Simulation summary

KGeF3 [P21/m] / r2SCAN+SOC (remark: doubtful) / electron effective mass: 1.34 m0
Ir2 Ni1 Sc3 Sn3 [#157], neutral tin-on-iridium antisite defect, 27-atom cell / r2SCAN meta-GGA / average outward displacement of the defect's nearest neighbors: 0.140 Å / max. displacement of host atoms: 0.271 Å
Ca3 N6 W2 [#139], (101) face, 3.8 Å film / HSE06 hybrid DFT / EA: 2.04 eV
Al2 Cu1 Ni2 [#160] / DFT (PBEsol) / lowest q = 0 optical phonon frequency ν_opt (minus sign if imaginary): 86.34 cm-1
As1 Cu1 Ge1 S1 [#160], phosphorus dopant on an arsenic site, 25% P / r2SCAN+D3(BJ)+SOC / electronic density of states near the Fermi level (within about 0.4 eV): 0.089 states/eV per atom
Y4Ga3Al [Pmm2], neutral Xe interstitial, 32-atom cell / HSE06 hybrid DFT / electronic density of states near the Fermi level (within about 0.4 eV): 0.508 states/eV per atom
As3 Cu4 Ge1 Sr2 [#115], neutral arsenic monovacancy (5-fold site), 30-atom cell, from the pure elements / HSE06 hybrid DFT (remark: doubtful: it includes the strain energy of another functional's geometry) / formation energy E_f: 2.67 eV
GeSi2 [I41/amd], neutral Si-on-Ge antisite, 30-atom cell, Ge-rich / r2SCAN meta-GGA / formation energy E_f: -0.04 eV
Au1 Er2 Ru3 Sn2 [#115] / r2SCAN meta-GGA / volume per atom: 18.1 Å3/atom
Fe2 O9 Sn1 Sr3 [#147], neutral strontium monovacancy (site 1 of 2), 45-atom cell / r2SCAN meta-GGA / average outward displacement of the defect's nearest neighbors: 0.100 Å / max. displacement of host atoms: 0.131 Å
O4 Sc1 V1 Zn1 [#74] / r2SCAN+D3(BJ)-ATM / near-E_F spin polarization: 99.99 % / maximum site-projected spin moment: 1.618 μB
Cu2 S3 Si1 [#36], (110) face, 10.9 Å film / DFT (PBEsol) / surface energy γ: 0.45 J/m2
Ge1 Ni3, (100)-oriented slab, about 9 Å thick, with Pd for the outermost Ni / DFT-LDA / electron work function: 5.15 eV
BaZnOS [Pca21], (100) surface, 12.5 Å film / vdW-DF3-opt1 (remark: doubtful: it includes the strain energy of another functional's geometry) / surface energy γ: 0.49 J/m2
B2 Ba2 O6 Sr1 [#12], (100) face, 8.5 Å film / WC (remark: doubtful: it includes the strain energy of another functional's geometry) / surface energy γ: 0.77 J/m2
Ca1 Co1 O8 S2 [#12], neutral copper at an interstitial site, 36-atom cell / PBE0-1/3 (remark: doubtful) / theoretical largest eigenvalue gap in the neighborhood of the Fermi level: 2.453 eV
B4 C1 O4 [#82], (110) face, 8.1 Å film / DFT (PBEsol) / surface energy γ: 1.27 J/m2
Cu1 Ru6 Ta5 [#71], (001) face, 13.1 Å film / r2SCAN meta-GGA (remark: doubtful) / electronic density of states near the Fermi level (within about 0.2 eV): 0.614 states/eV per atom
Al2 Au1 Mg8 [#71], neutral hydrogen at an interstitial site, 44-atom cell, from the pure elements / DFT (PBEsol) / formation energy E_f: -0.07 eV
Pb2 S1 Sn1 Te2 [#164] / HSEsol / theoretical minimum direct band gap: 0.634 eV
H6 Mn1 Na2 [#225] / RPA@r2SCAN (remark: doubtful: it includes the strain energy of another functional's geometry) / formation enthalpy: -0.09 eV per atom
Cl6 Cu2 Sn1 [#148] / PET-OMat-S+D3(BJ) (machine-learned potential) / B_0: 21 GPa
NbVB [I4/mmm], neutral B vacancy, 30-atom cell / DFT (PBEsol) / electronic density of states near the Fermi level (within about 0.4 eV): 0.527 states/eV per atom
Al4 Ga1 La2 Si1 [#38] / r2SCAN meta-GGA / formation enthalpy: -0.53 eV per atom